Within r2SCAN, a free-standing 0.78 nm thick (001) film of MoSi2 (I4/mmm) (6 atomic layers, both faces Si-terminated and cut 1.29 Å above the next Mo layer, with 9.7 F atoms/nm² adsorbed in an ordered layer on the top face) (remark: not checked against measurements) is found to have a [E(slab + n F) − E(slab) − (n/2) E(F2)]/n without ZPE of -4.53 eV.
A freestanding (110) thin film (t = 1.06 nm) of IrAl (Pm-3m, cubic) (5 atomic layers thick, top surface covered by an ordered fluorine overlayer at 7.9 atoms nm⁻²) was studied in PBEsol on rescaled r2SCAN geometries (remark: not checked against measurements), where its [E(slab + n F) − E(slab) − (n/2) E(F2)]/n without ZPE equals -3.38 eV.
Within RPBE on rescaled r2SCAN geometries, a freestanding (001) thin film (t = 0.59 nm) of niobium arsenide (I41md, tetragonal) (asymmetric slab of 4 atomic layers, ordered F adlayer (8.3 atoms/nm²) on the Nb-terminated top surface) (remark: not checked against measurements) is found to have a [E(slab + n F) − E(slab) − (n/2) E(F2)]/n without ZPE of -4.26 eV.
Within PBEsol on rescaled r2SCAN geometries, a free-standing 3.1 nm thick (111) film of Cu (Fm-3m) (15 atomic layers, with 9 F atoms/nm² adsorbed in an ordered layer on the top face) (remark: not checked against measurements) is found to have a [E(slab + n F) − E(slab) − (n/2) E(F2)]/n without ZPE of -2.70 eV.
A freestanding (110) thin film (t = 0.75 nm) of cobalt disilicide (Fm-3m, cubic) (4 atomic layers thick, top surface covered by an ordered fluorine overlayer at 5 atoms nm⁻²) was studied in r2SCAN (remark: not checked against measurements), where its [E(slab + n F) − E(slab) − (n/2) E(F2)]/n without ZPE equals -3.89 eV.